crystal, symmetry, system, theory, remark, result
Zn3Pt, "C2/m, monoclinic", -, PBEsol, -, mean density of states in a window of roughly ±0.4 eV centred on E_F 0.287 states/eV per atom
CuPtNb, "P-6m2, hexagonal", -, optPBE-vdW, -, mean density of states in a window of roughly ±0.4 eV centred on E_F 0.629 states/eV per atom
Ag3Y3Si2Ge, "P31m, trigonal", "Sb(Si), site fraction 1/6", r²SCAN, -, mean density of states in a window of roughly ±0.4 eV centred on E_F 0.195 states/eV per atom
Cu4Y3Si4, "Immm, orthorhombic", -, r²SCAN, -, mean density of states in a window of roughly ±0.4 eV centred on E_F 0.221 states/eV per atom
La2Cr2CSi2, I4/mmm, -, PBEsol, -, mean density of states in a window of roughly ±0.4 eV centred on E_F 0.899 states/eV per atom
Ba2TiRuO6, I4/mmm, "neutral O interstitial, 30-atom cell", SCAN+rVV10, -, mean density of states in a window of roughly ±0.4 eV centred on E_F 0.170 states/eV per atom; DOS spin polarization near E_F -97.47 %; net μ_spin per cell 6 μB; maximum site-projected spin moment 1.507 μB
MgAgSb, I-4c2, "Bi substituting for Sb, 1 in 8", HSE06, -, mean density of states in a window of roughly ±0.4 eV centred on E_F 0.067 states/eV per atom
Fe6CoPt2Ni, P4mm, -, PBEsol, -, mean density of states in a window of roughly ±0.4 eV centred on E_F 0.912 states/eV per atom; DOS spin polarization near E_F -37.90 %; maximum site-projected spin moment 2.953 μB
cubic perovskite NbBaO3, -, "Zn(Nb), site fraction 1/8", r2SCAN+D3(BJ)-ATM, doubtful, mean density of states in a window of roughly ±0.4 eV centred on E_F 0.282 states/eV per atom
Hf3Zr3CoSb2, P-62m, "Sc substituting for Hf, 16.7% Sc", HISS, -, mean density of states in a window of roughly ±0.4 eV centred on E_F 0.518 states/eV per atom
Ga3Co2, "P-3m1, trigonal", "Ga(Co)^×, 30-atom supercell", PBEsol, -, mean density of states in a window of roughly ±0.4 eV centred on E_F 0.674 states/eV per atom
NbTiZr2N4, "P4mm, tetragonal", "V(Ti)^×, 32-atom supercell", r²SCAN, -, mean density of states in a window of roughly ±0.4 eV centred on E_F 0.365 states/eV per atom
Al2ZnLaSi, "I4mm, tetragonal", -, TPSS, -, mean density of states in a window of roughly ±0.4 eV centred on E_F 0.447 states/eV per atom
L12 AgPt3, -, "vanadium atom occupying an Ag lattice site, site fraction 1/8", r2SCAN+SOC, -, mean density of states in a window of roughly ±0.4 eV centred on E_F 0.889 states/eV per atom
VIr7, Fm-3m, "neutral V-on-Ir antisite (next to 10 Ir and 2 V), 32-atom cell", PBEsol, -, mean density of states in a window of roughly ±0.4 eV centred on E_F 0.843 states/eV per atom
Cu3Ni4Co, "P3m1, trigonal", "Ag(Cu) (next to 3 Co and 9 Cu), 16.7% Ag doping", HSE06, -, mean density of states in a window of roughly ±0.4 eV centred on E_F 0.279 states/eV per atom; DOS spin polarization near E_F -16.89 %; maximum site-projected spin moment 2.076 μB